Simulation summary

[r2SCAN+rVV10] SnBr2 (tin(II) bromide) [Pnma]: E_form = -0.82 eV per atom; vs experiment: formation enthalpy -63.6 kcal/mol (single crystal, 298 K)
[DFT-r2SCAN] orthorhombic NH4BF4: E_form = -1.88 eV per atom
[r2SCAN+rVV10] InGeHSe4 [P2]: E_form = -0.28 eV per atom
[DFT-r2SCAN] CaMnAsH [P4/nmm]: E_form = -0.86 eV per atom
[r2SCAN+rVV10] SrCdGeSe4 [Ama2]: E_form = -1.05 eV per atom
[DFT-r2SCAN] YAgPb2 [P4/mmm]: E_form = -0.35 eV per atom
[r2SCAN+rVV10] MgAu2SnS4 [I-42m]: E_form = -0.45 eV per atom
[DFT-r2SCAN] K2Ce(BO3)2 [R-3m]: E_form = -2.78 eV per atom
[DFT-r2SCAN] VCrSi4 [P4/mmm]: E_form = -0.32 eV per atom
[r2SCAN+D4] ZrNbS6 [Pm]: E_form = -1.18 eV per atom
[DFT-PBEsol] MgZn7 [P-6m2]: E_form = 0.00 eV per atom
[r2SCAN+rVV10] NaZnP [R3m]: E_form = -0.47 eV per atom
[DFT-r2SCAN] UO2(SO4) [P4122]: E_form = -2.32 eV per atom; vs experiment: UO2(SO4) (phase not stated): formation enthalpy -1845.1 kJ/mol (298.15 K)
[DFT-r2SCAN] LiSn [Imma]: E_form = -0.31 eV per atom; vs experiment: LiSn (ζ): formation enthalpy -70.2 kJ/mol
[r2SCAN+U+rVV10] Rb2AgMnCl6 [Fm-3m]: E_form = -1.62 eV per atom
[r2SCAN+rVV10] RuGaAl [I4mm]: E_form = -0.58 eV per atom
[DFT-PBEsol] Li2NiH5 [Imm2]: E_form = -0.29 eV per atom
[r2SCAN+rVV10] half-Heusler MgCuSb [F-43m]: E_form = -0.33 eV per atom
[DFT-PBEsol] Li3Ca4OsN4 [Cmmm]: E_form = -0.59 eV per atom
[DFT-r2SCAN] Ni3ZnInS2 [R-3m]: E_form = -0.43 eV per atom
[DFT-r2SCAN] Pd3H4 [Pm-3m]: E_form = -0.03 eV per atom
[DFT-HSE06] spinel MgGa2O4 [Fd-3m]: E_form = -2.23 eV per atom
[DFT-r2SCAN] CeSnN [P4/nmm]: E_form = -1.13 eV per atom
[optB86b-vdW] La2PBr2 [P-3m1]: E_form = -1.86 eV per atom